{"compound": "cubic Pd₃Al₇", "space_group": "Im3̄m", "method": "MACE-MPA-0 (machine-learned potential)", "shear modulus (Hill average) [GPa]": 43.32, "Young's modulus (Hill average) [GPa]": 115.9, "elastic constant C11 [GPa]": 200.1, "elastic constant C12 [GPa]": 78.57, "elastic constant C44 [GPa]": 34.46}
{"compound": "rhombohedral K₄ZnAs₂", "space_group": "R3̄m", "method": "PET-MAD-S 1.6 (machine-learned potential)", "shear modulus (Hill average) [GPa]": 9.17, "Young's modulus (Hill average) [GPa]": 23.42, "elastic constant C11 [GPa]": 32.67, "elastic constant C12 [GPa]": 10.61, "elastic constant C13 [GPa]": 7.19, "elastic constant C33 [GPa]": 42.52}
{"compound": "rhombohedral ZnO", "space_group": "R3̄m", "system": "at the lattice parameters of NiO", "method": "PBEsol", "shear modulus (Hill average) [GPa]": 95.50, "Young's modulus (Hill average) [GPa]": 259.1, "elastic constant C13 [GPa]": 246.9, "elastic constant C33 [GPa]": 408.5, "elastic constant C44 [GPa]": 108.9, "Poisson's ratio (Hill average)": 0.357, "observed": "unstrained ZnO (P63mc): Young's modulus = 123.5 GPa (ceramic, pore-free); unstrained ZnO (hexagonal, P63mc): Poisson's ratio = 0.358 (polycrystal, 293 K); unstrained ZnO (zincite, P63mc): shear modulus = 46.8 GPa (single crystal, 298 K)"}
{"compound": "TaW2MoP4", "space_group": "Cm", "method": "PET-OMAD-S (machine-learned potential)", "shear modulus (Hill average) [GPa]": 116.8, "Young's modulus (Hill average) [GPa]": 298.6}
{"compound": "tetragonal Ba₂La₂CuO₆", "space_group": "I4/mmm", "method": "PET-OMat-S (machine-learned potential)", "shear modulus (Hill average) [GPa]": 41.89, "Young's modulus (Hill average) [GPa]": 107.0, "elastic constant C11 [GPa]": 161.9, "elastic constant C12 [GPa]": 40.27, "elastic constant C13 [GPa]": 48.61, "elastic constant C33 [GPa]": 124.5}
{"compound": "orthorhombic Ta₃WS₈", "space_group": "Cmmm", "method": "PET-OMAD-S (machine-learned potential)", "shear modulus (Hill average) [GPa]": 37.73, "Young's modulus (Hill average) [GPa]": 102.8, "Poisson's ratio (Hill average)": 0.363, "longitudinal speed of sound in a polycrystal [km/s]": 4.963, "transverse speed of sound in a polycrystal [km/s]": 2.303, "elastic Debye temperature [K]": 288.8}
{"compound": "trigonal ordered AlTe₀.₂₅Se₀.₅S₀.₂₅", "space_group": "P3m1", "system": "at the lattice parameters of Ga₄TeSe₂S", "method": "PBE+D3(BJ)", "shear modulus (Hill average) [GPa]": 20.70, "Young's modulus (Hill average) [GPa]": 51.62, "elastic constant C11 [GPa]": 86.38, "elastic constant C12 [GPa]": 23.79, "elastic constant C13 [GPa]": 14.51}
{"compound": "tetragonal GaBP₂", "space_group": "P4̄m2", "method": "PBEsol", "shear modulus (Hill average) [GPa]": 83.95, "Young's modulus (Hill average) [GPa]": 203.2, "elastic constant C11 [GPa]": 233.7, "elastic constant C12 [GPa]": 34.89, "elastic constant C13 [GPa]": 72.37}